Calculated properties

[r²SCAN] near-interface N_O plus H in an a-SiO2/a-InGaZnO4 stack, 1.3 Å into the a-SiO2 from interface 1 (remark: one site in one model; not checked against measurements): binding energy relative to interstitial H 4.1 Å into amorphous SiO2, bound positive, Fermi level at the amorphous InGaZnO4 valence band edge = 1.19 eV, energy to release H to an interstitial site 4.1 Å into amorphous SiO2, Fermi level at mid-gap of amorphous InGaZnO4 = 1.94 eV, binding energy (positive if bound) relative to interstitial H 4.1 Å into the amorphous SiO2, Fermi level at the CBM of amorphous InGaZnO4 = 2.28 eV
[r²SCAN+rVV10] acetylacetone (enol) adsorbed on fluorinated bixbyite In2O3(111), with 10.1 F per nm², adsorbed without dissociation, 0.56/nm² (remark: one of several forms of this termination): Q_Bader(adsorbate), net = 0.14 e, vacuum-level change caused by the adsorbate = -1.07 eV
[HSE06 ΔSCF] a-HfO2-coated a-In3GaZn2O8, In atom (bonded to 5 O at 2.05 to 2.25 Å; 2.4 Å from the defect's centre; 4.4 Å into the amorphous In3GaZn2O8 from the interface) at interstitial H (charge +1; 6.2 Å into the amorphous In3GaZn2O8 from the interface) in a stack (remark: atoms' shifts narrowly missed their lab check; one small model of the interface): ΔEB(In 3d) referenced to the average line position inside the a-In3GaZn2O8 layer without the defect = 0.49 eV
[r²SCAN+rVV10 with PBEsol's Born charges and ε∞] perovskite-phase BaTiO3 with La occupying 3 of the Ba sites and Al occupying 3 of the Ti sites in 8 formula units, one quasi-random cell, stress-free, space group Cm, pseudocubic axes a ≤ b ≤ c, single domain at 0 K and fixed strain (remark: this method missed its lab check; functionals disagree over twofold along one direction; the cell is polar, so this may be a frozen ferroelectric's response): average static permittivity ⟨εs⟩ = 197, static k-value in the a direction = 64.3, static κ along the b axis = 264, static dielectric constant along c = 264
[r²SCAN+rVV10] AlN with dual cation substitution by Ga (4.17%) and La (4.17%) in the layered-hexagonal (h-BN-type) phase, layers held planar, unstressed, disorder represented by a single Al44Ga2La2N48 quasirandom cell: Bader charge of Al (average) = 2.52 e, Bader charge of Ga (average) = 1.70 e, Bader charge of La (average) = 1.77 e, Bader charge of N (average) = -2.45 e
[LAK on r²SCAN+rVV10 geometries] Zr-doped 2H-MoTe2 (P63/mmc) with 4.17% of Mo sites substituted (5.4×10²⁰ cm⁻³), bulk, supercell with neutral dopants, fixed undoped r2SCAN+rVV10 lattice, Wyckoff site symmetry mm2, spin-orbit coupling omitted (remark: not checked against measurements; another form is close in energy, and other methods may prefer it): conduction valley energy at K relative to the CB edge, undoped host = 0.172 eV, Δ(E_K − E_CBM) of the conduction valley at K on doping = 0.016 eV, K valley depth below the valence band maximum (undoped host) = 0.025 eV
[optB86b-vdW on r²SCAN geometries] hexagonal ZrB2 (P6/mmm), migration of the Re interstitial (remark: not checked against measurements): migration energy in the (001) plane = 2.77 eV, migration barrier in all three dimensions = 2.97 eV, E_int − E_min, with E_int for the true interstitial and E_min for the lowest-energy form, on a host site = 1.43 eV, diffusion barrier between interstitial sites, excluding paths that rest on a host atom's site = 1.39 eV
[RPBE] hexagonal Al5W (P6322), vacancy-N pair (Va_{Al}–N_{i}), Al vacancy at the 6g site (remark: not checked against measurements; probably only metastable against splitting into two defects): formation energy relative to the most stable N site in the extreme Al-rich limit, where a native defect has zero formation energy = 1.88 eV, formation energy relative to the most stable N site in the extreme W-rich limit, where a native defect has zero formation energy = 1.40 eV, formation energy relative to the most stable N site, at the midpoint of the chemical potential range = 1.64 eV
[ωB97M-V/SMD//B3LYP-D4] H3O⁺-assisted cleavage of the Si–O bond by H3PO4 in water for the Si(OH)F2-OSiH3 cluster model of SiO2, extra explicit H2O: 3, etchant: 1 mol/L, preassociated, mechanism: associative (remark: this method missed its lab check): Gibbs energy change ΔG for forming the prereaction complex from the separated reactants at 25 °C = 28.7 kJ mol⁻¹, ΔG‡(TS1) vs. separated reactants (Si–O formation, 25 °C) = 42.2 kJ mol⁻¹, G(first intermediate, adduct) − G(separated reactants) at 25 °C = 34.5 kJ mol⁻¹, ΔG of TS2 vs. separated reactants (H transfer, 25 °C) = 61.6 kJ mol⁻¹, G(INT2, adduct) − G(separated reactants) at 25 °C = 60.6 kJ mol⁻¹, ΔG(TS3, Si–O cleavage) vs. separated reactants at 25 °C = 64.0 kJ mol⁻¹
[HSE06 ΔSCF on r²SCAN geometries] GaAs, Li-Mg pair (Li_{i}–Mg_{Ga}), charge 0, atom: Mg with 4 As at 2.52 to 2.60 Å and 1 Li at 2.89 Å, part of the defect (remark: such values missed their lab check, which had only other elements; one k-point can split like atoms by about 0.3 eV; the frozen core may make Mg's shifts 10 to 20% too large): Mg 2p binding energy minus that of magnesium substituting for gallium in charge state -1 = 0.37 eV
[r²SCAN on HSE06 geometries] 4H-SiC (P63mc), Cl-As pair (Cl_{C}–As_{Si}), 4H polytype, charge -1, spin 1/2, on the hexagonal site of C and the hexagonal site of Si, about C1 symmetry, nucleus: Si with 3 C at 1.83 to 1.84 Å and 1 Cl at 2.40 Å, with the most spin (remark: the isotropic part lacks core polarization): ²⁹Si Fermi contact term = -99.1 MHz, ²⁹Si anisotropic HFCC A_aniso (A∥ = A_iso + 2A_aniso) = -37.8 MHz
[PBEsol ΔSCF on r²SCAN+rVV10 geometries] hydroxylated (0001) surface of α-Al2O3 with a bridging OH density of 15.3 nm⁻², N atom (in C4H12N2Sb; bonded to 2 C and Sb; accepting an H bond from O; one of 2 alike) of the adsorbed product of the step O-H* + Sb(NMe2)3 → O-Sb(NMe2)2* + HNMe2, coverage 0.73 × 10¹⁴ cm⁻² (remark: its lab check passed, but had no case like this; the product may have lower forms; less sure, as electrons probably drifted into a level that the hole pulls down): N 1s core ionization energy (relative to the vacuum level of the surface with no adsorbate, calibrated using one experimental peak) = 402.74 eV
[r²SCAN+rVV10] a free-standing (-111) film of 6 cation layers cut from monoclinic (P21/c) ZrO2, bare, doped with 2 In for Zr and 1 O vacancy per 44 Å² cell, dopants in the second cation layer (remark: not checked against measurements; includes a move of the O vacancy to the surface): average ECN of In = 6.45, mean In bond distance = 2.216 Å, mean In Bader charge = 2.00 e, minimum distance between indium atoms = 3.36 Å, shortest In–vacancy distance d(In–V_O) = 4.74 Å, average change in bond vectors far from the dopants = 0.06 Å
[harmonic transition-state theory on rev-vdW-DF2] the reaction CHCC* → CCC* + H* on Al/Ru-terminated RuAl(110) (remark: this method missed its lab check on barriers): log10 of the rate constant of the forward reaction in s⁻¹ at 200 °C = 4.9, log10 of the rate constant of the forward reaction in s⁻¹ at 300 °C = 6.4, log10 of the rate constant of the forward reaction in s⁻¹ at 400 °C = 7.4, log10 of the reverse rate constant in s⁻¹ at 300 °C, per site at unit coverages = 6.9
[r²SCAN] TiN(111)/o-Hf0.5Zr0.5O2/TiN(111) heterostructure with extra O at an areal density of 5.6 nm⁻², O atom (bonded to 2 Hf at 2.03 to 2.16 Å and 1 Zr at 2.05 Å; 2.9 Å from the defect's centre; 4.2 Å into the orthorhombic Hf0.5Zr0.5O2 from the electrode's outer plane that the polarization points away from) at Al on Zr's site (3.1 Å into the orthorhombic Hf0.5Zr0.5O2 from the electrode's outer plane that the polarization points away from) in a stack (remark: one small model of the interface; the oxide has a head-to-head domain wall): ground-state Bader charge of O = -1.32 e, core-hole-induced increase in on-site electron occupation for bands within about 1 eV of EF = 0.00
[r²SCAN molecular dynamics] α-cristobalite SiO2(101) bearing 4.9 single silanols per nm² plus 2.5 added HCl per nm², one impact of a neutral 50 eV Ar atom, incident along the normal, on a line that passes 1.64 Å from O 0.3 Å below the top and 1.97 Å from H at the top, slab at 0 K, depths below the host's highest atom, negative above it (remark: one trajectory, not a mean): net potential-energy increase ΔEp after 0.8 fs = -0.01 eV, net potential-energy increase ΔEp after 5 fs = 0.01 eV, net potential-energy increase ΔEp after 9.2 fs = 0.05 eV, net potential-energy increase ΔEp after 13.4 fs = 0.14 eV, net potential-energy increase ΔEp after 17.6 fs = 0.64 eV, net potential-energy increase ΔEp after 21.8 fs = 2.44 eV
[harmonic transition-state theory on optB88-vdW//rev-vdW-DF2] reaction Si3H8* → SiH3SiH2* + SiH3* on Ni-terminated δ-Ni2Si(100) (axes b < a < c) precovered with 5.7 Cl per nm², lateral cell area: 1.05 nm² (remark: the same calculation in rev-vdW-DF2 missed its lab check on clean surfaces' barriers; the layer rearranges into a higher form than its reference, and a lower one may exist; an adsorbate has partly split; only an estimate, as no saddle converged): log10 of the reverse rate constant in s⁻¹ at 300 °C, per site at unit coverages = -5.4
[r²SCAN+rVV10] unsupported 6-cation-layer slab model of the (100) surface of cubic fluorite CeO2 (Fm-3m), 29 Å² surface cell, 1 O swapped for NH on each of the top and bottom faces (remark: not checked against measurements; sensitive to the arrangement of H): absolute value of the vacuum-level discontinuity across the film = 0.00 eV, change in ionization potential relative to the bare film (from the bulk VBM, averaged over both surfaces) = -0.71 eV
[HSE] interstitial O near the interface of amorphous Al2O3 on amorphous SiO2, 0.5 Å into the amorphous Al2O3 from interface 2, bonded to 1 O + 1 Si at charge +1, bonded to 1 Al + 1 Si at charge -2 (remark: one site in one model; not converged with the cell's size; this method missed its lab check; includes rebonding): charge transition level above the a-Al2O3 VBM for +1 → 0, at the fixed geometry of the initial charge state = 3.56 eV, reorganisation energy released in charge state 0 after vertical charge transition from +1 = 2.47 eV, mass-weighted displacement ΔQ between charge states +1 and 0 = 23.7 amu^½ Å
[r²SCAN] β-Si3N4, Si-Al pair (Si_{N}–Al_{Si}), N sublattice position coordinated by 3 Si atoms, mean separation 1.73 Å, total spin magnetization 1 μB (charge state +3), 0 μB (charge state +2), metastable state of the +2 defect (remark: one charge is never the lowest (negative U); this method missed its lab check): (3+/2+) triple donor level above the valence band = 0.06 eV, (3+/2+) triple donor level below the conduction band = 4.92 eV
[r²SCAN molecular dynamics] 2×1 reconstructed Si0.5Ge0.5(100) surface, each dimer atom bearing one H, with Cl substituted for H at a density of 3.3 per square nanometre, recoil ejection of SiCl from the surface, collective outward surface-normal recoil of 9.558 eV on SiCl, 2 Si-Si and 1 Si-Ge substrate bonds, Si 2.00 Å below the highest atom, 1.22 nm² cell, 0 K, one trajectory: net potential-energy increase ΔEp after 108.08 fs = 7.08 eV, net potential-energy increase ΔEp after 134.48 fs = 7.30 eV
[DD-r²SCAN] rutile TiO2 (P42/mnm), Ni on Ti's site, net spin 0 μB at charge 0 and 1 μB at charge -1 (remark: the same atoms are lower as another defect; the spin is unsure; depends on the cell's size; the host itself traps this carrier about as well): (0/−) acceptor level above the valence band = 0.54 eV, (0/−) acceptor level below the conduction band = 2.94 eV
[DD-r²SCAN] hexagonal La2O3, Sr-on-La substitution (Sr_{La}), M_tot = 2 μ_B at q = +1, M_tot = 1 μ_B at q = 0 (remark: the same atoms are lower as another defect; from an extrapolated curve; such values missed their lab check): relaxation energy in charge state +1, from the equilibrium geometry of charge state 0 = 1.05 eV, SHR in charge state +1, from the geometry of charge state 0 = 41
[r²SCAN] monoclinic ZrO2 (P21/c), vanadium-on-Zr substitution, M_tot = 0 μ_B at q = +1, M_tot = 1 μ_B at q = 0 (remark: such barriers missed their lab check, and real ones can be far lower): Marcus barrier height for electron trapping at the defect with charge +1 = 0.68 eV